DFT results

When HfTi3O8 in I-42m is calculated with SCAN (remark: doubtful: it includes the strain energy of another functional's geometry), the ΔE$_{mix}$ vs. P42/nmc HfO$_{2}$ and P42/nmc TiO$_{2}$ is -10.24 meV atom⁻¹.
We ran PET-MAD-S 1.6 (machine-learned potential) on ordered Hf$_{0.5}$Ti$_{0.5}$O$_{2}$ in I4$_{1}$/a, #88 (remark: doubtful: the cell and its end members may not have kept one structure) and found that its ΔE$_{mix}$ vs. P42/nmc HfO$_{2}$ and P42/nmc TiO$_{2}$ is -72.44 meV atom⁻¹.